Crystal  Space group  Functional  Result
Ba2Ti2Ta3O9  P4/mmm  r²SCAN  density 8.49 g/cm³; energy above competing phases 6 meV/atom; cohesive energy 6.92 eV/atom; states at Fermi level 0.24 per eV per atom
KIF2  P4/mmm  r²SCAN  calculated least direct gap 1.22 eV
cobalt fluoride (Co₂F₅)  Immm, #71  r2SCAN+U  largest atomic moment 3.10 μB; magnetisation 0.00 T; lead of parallel spins over the best other order -93 meV per magnetic atom
calcium lutetium magnesium oxide (CaLu₂MgO₅)  Cmcm, #63  PBE  density 7.08 g/cm³; energy above competing phases 68 meV/atom; cohesive energy 6.18 eV/atom
LaNI  C2/m  r²SCAN  net magnetic moment 0.00 μB per atom
cesium cadmium oxide (Cs₂Cd₆O₇)  P4₂/mnm, #136  r²SCAN  calculated band gap 0.54 eV
KMo4O3N3  P-4m2  PBE  shear modulus 126 GPa; Young's modulus 316 GPa
thorium iridium phosphide (ThIr₂P₂)  P3₁21, #152  PBE  volume 18.7 Å³ per atom
Be1 C1 N2  P4₂/mmc, #131  HSE06  volume 9.4 Å³ per atom
I  C2/m, #12  r2SCAN+D3  formation energy 0.00 eV per atom
Mn-Pt-Zn compound Mn₂Pt₅Zn  P4mm, #99  r²SCAN  lead of parallel spins over the best other order -203 meV per magnetic atom
nickel aluminum silicide (Ni₅Al₄Si₆)  I4/mmm, #139  r2SCAN, from the elastic constants  longitudinal sound speed of a polycrystal 7.29 km/s; shear sound speed of a polycrystal 3.87 km/s; Debye temperature from the elastic constants 538 K
Li3 N6 O2 Sc1  C2/m, #12  HSE06  calculated band gap 4.70 eV
HfTa4B4C  Immm  PBE  volume 11.7 Å³ per atom
Rb2TlInH4  Amm2  r²SCAN  electronic permittivity by r2SCAN 7.21
Ir-Zn-Ga compound IrZnGa₂  P4₂/mnm, #136  r²SCAN  density 9.40 g/cm³; energy above competing phases -38 meV/atom; cohesive energy 4.00 eV/atom; states at Fermi level 0.06 per eV per atom
lithium copper mercury chloride (LiCuHgCl₄)  I-4, #82  r²SCAN  volume 24.5 Å³ per atom
Y3AlC3  Pmma  r2SCAN+rVV10  volume 17.8 Å³ per atom
SrRu2As2  I4/mmm  HSEsol  density 7.81 g/cm³; energy above competing phases -149 meV/atom
NeCoF3  Cmmm  r2SCAN+U  calculated band gap 2.01 eV
barium strontium zirconium oxide (BaSr₂Zr₂O₇)  I4/mmm, #139  r²SCAN  formation energy -3.48 eV per atom
Cl1 Ge2 I1 N2  Pc, #7  rev-vdW-DF2  formation energy -0.33 eV per atom
sodium silver zinc fluoride (Na₂AgZnF₆)  P2₁/c, #14  r²SCAN  largest atomic moment 0.56 μB; magnetisation 0.00 T; lead of parallel spins over the best other order -3 meV per magnetic atom
RbAu3S2  P-3m1  r2SCAN+rVV10  volume 26.4 Å³ per atom